{"compound": "antipolar o-ZrO2 (Pbca) with 18.8% Sc cation substitution compensated by 4.69% vacancies on the O sublattice", "system": "fully relaxed Zr26Sc6O61 supercell, one special quasi-random structure", "method": "r²SCAN", "remark": "not checked against measurements", "calculated band gap E_g (counting any defect levels) [eV]": 4.19}